{"formula": "Rh(hfac)(CO)2 adsorbed on Rh(111)", "case": "hfac: hexafluoroacetylacetonate", "xc": "detailed balance with unit sticking on rev-vdW-DF2", "remark": "this method missed its lab check on binding energies", "log10 k_des (s⁻¹) at 200 °C": -16.6, "log10 k_des (s⁻¹) at 300 °C": -10.3, "log10 k_des (s⁻¹) at 400 °C": -5.9}
{"formula": "amorphous SiO2 with 4.1 OH per nm²", "case": "reaction O-H* + SiH3(NiPr2) → O-SiH3* + HNiPr2 (first ligand exchange), 1.45 nm² cell", "xc": "RPBE//r2SCAN+rVV10", "remark": "not checked against measurements; one patch of a glass that a learned potential made; the reference surface relaxed to a lower form", "ΔE_ads before reaction (negative if bound) [eV]": 0.32, "energy of reaction between isolated reactants and isolated products [eV]": -0.69, "ΔE_rxn from the separated reactants to the separated products, at the most favourable site found [eV]": -0.69, "reaction energy excluding product desorption (separated reactants to adsorbed products) [eV]": 0.22, "desorption energy E_des (gaseous product) [eV]": -0.91}
{"formula": "diamond cubic silicon", "case": "substitutional Ga impurity neighboring a substitutional Sn impurity, charge 0, spin 1/2, about C3v symmetry, nucleus: Ga with 3 Si at 2.36 to 2.37 Å and 1 Sn at 2.66 Å, part of the defect, 2.66 Å from the atom with the most spin", "xc": "r2SCAN on HSE06 geometries", "remark": "probably depends on the cell's size; the isotropic part lacks core polarization; in a test radical the isotropic part was over 25% off the all-electron value", "⁶⁹Ga isotropic hyperfine coupling [MHz]": -16.3, "b(⁶⁹Ga) (axial hf term, A∥ = a + 2b) [MHz]": 32.6}
{"formula": "pristine W(110)", "case": "(cyclopentadienyl)tris(dimethylamido)hafnium adsorbed on a full inhibitor layer of methanesulfonic acid (bound by MeSO3H → CH3SO3* + ½ H2; 6.1 per nm²), less one molecule per cell,, 1.48 nm² surface unit cell", "xc": "transition-state theory on optB88-vdW//r2SCAN+rVV10", "remark": "not checked against measurements; with estimated vibrations", "Arrhenius parameter Ea of molecular desorption at 250 °C [eV]": 0.93, "log10 k_des (k_des in s⁻¹) for desorption of the intact molecule at 150 °C": 8.1, "log10 k_des (k_des in s⁻¹) for desorption of the intact molecule at 250 °C": 10.2, "log10 k_des (k_des in s⁻¹) for desorption of the intact molecule at 350 °C": 11.6}